Calculated properties

Crystal  Space group  Case  Functional  Remark  Result
LaCrF6  Fm-3m  (001) surface, 8.4 Å film  DFT-r2SCAN  -  net moment 0.38 μB per atom
Al6PAs3Sb2  P3m1  neutral vacant phosphorus site (VP), 48-atom cell, μ_i = μ_i(pure element)  vdW-DF3-opt2  -  defect formation energy 3.11 eV
InGaSn2  P4/mmm  Zn substituting for Ga, 1 in 8  DFT-r2SCAN  doubtful: the cells may differ in a second way, such as a distortion that only some of them made, so their differences needn't come from the stated change  density of states within about 0.4 eV of the Fermi level 0.456 states/eV per atom
TlAuI6  C2/m  (100) surface, 14.4 Å film  PET-MAD-S 1.6 (machine-learned potential)  -  surface energy 0.14 J/m²
LiSc2BiO6  R3  neutral copper interstitial defect (Cu_i), simulation box of 40 atoms  PBEsol+U  -  net spin moment of the cell 1 μB; largest spin moment on one atom 0.624 μB
Hf2CoCu3Al2  P3m1  neutral Cu vacancy (next to 3 Al, 1 Co, 3 Cu and 4 Hf), 32-atom cell  DFT-r2SCAN  -  mean outward shift of the defect site's first shell of neighbours -0.037 Å; largest shift of a host atom 0.200 Å
Sr2UCu2S5  C2/m  -  DFT-PBEsol  -  largest spin moment on one atom 1.739 μB
Pd2Se3  R-3c  (0001) surface plane, slab thickness = 10.9 Å  DFT (LDA)  -  theoretical band gap 0.00 eV
In6P2As3Sb  Pmm2  -  PET-OMAD-S (machine-learned potential)  -  bulk modulus 54 GPa
TaNbMo2P4  P3m1  neutral P vacancy (site 7 of 8), 48-atom cell  MS0  -  density of states within about 0.4 eV of the Fermi level 0.454 states/eV per atom
Mg2LaPd  Cmcm  (001) surface plane, slab thickness = 12.4 Å  DFT-HSE06  doubtful: it includes the strain energy of another functional's geometry  surface energy 0.92 J/m²
InAlPSb  P2_1/m  (010) surface plane, slab thickness = 9.9 Å  DFT-HSE06  -  work function 4.46 eV